Calculated properties

Ca2CdIBr5 in Cm was studied in r2SCAN+D3(BJ), where its lattice constant a equals 14.62 Å, its lattice constant b equals 4.185 Å, its lattice constant c equals 9.860 Å, its density equals 4.063 g/cm³, its mean distance to the nearest neighbour equals 2.866 Å and its β of the conventional cell equals 103.1 °.